Calculated properties

[rev-vdW-DF2] iron selenide [No. 67], at 2 GPa: distance from Fe to its farthest first-shell neighbor = 2.571 angstrom, ΔV/V0 = -4.859 %